Simulation summary

Calculations on orthorhombic Si2N2O(100) with a trigonal Se(10-10) overlayer, coincidence cell 4 with r2SCAN+rVV10 yield a shortest distance across of 1.85 Å.
With HSE06 with spin–orbit coupling, we obtain for the Si–Ge0.9375Si0.0625 heterointerface, (001) orientation, at the in-plane lattice constant of Si0.6875Ge0.3125 an electron barrier from the first layer into the second of 0.555 eV, a hole barrier from the first layer into the second of -0.822 eV, a theoretical first layer's gap of 0.918 eV and a theoretical second layer's gap of 0.651 eV.
Calculations on Mo0.75W0.25Se2 on PtSSe with HSE06 with r2SCAN's spin-orbit shift yield a theoretical lower sheet's gap of 2.11 eV and a theoretical upper sheet's gap of 1.78 eV.
Calculations on Pmmn CuTe(001) on Cmc21 Si2N2O(110) with r2SCAN+rVV10 yield a shortest distance across of 2.85 Å and an interface dipole of -1.00 eV.
With r2SCAN, we obtain for orthorhombic TaNiSi in No. 62 a bulk modulus of 238 GPa.
With r2SCAN+rVV10 with HSE06 band edges, we obtain for orthorhombic perovskite BaTiO3(100) covered by half-Heusler DyNiSb(100) (remark: 4f levels left out) a valence offset (film less substrate) of 3.40 eV and a conduction offset (film less substrate) of 0.321 eV.
Calculations on the KNbO3–PbTiO3 heterointerface, (001) orientation, at the in-plane lattice constant of SrTiO3 with a dielectric-dependent hybrid with spin–orbit coupling yield a hole barrier from the first layer into the second of -1.11 eV, a theoretical first layer's gap of 2.98 eV and a theoretical second layer's gap of 2.41 eV.
Calculations on monolayer MoSe2 on Y(0001) with r2SCAN+rVV10 yield a unrelaxed work of separation of 1.98 J/m², a spacing of 2.39 Å, a work function of the contact of 3.34 eV and a change of vacuum level on adding the sheet of 1.20 eV.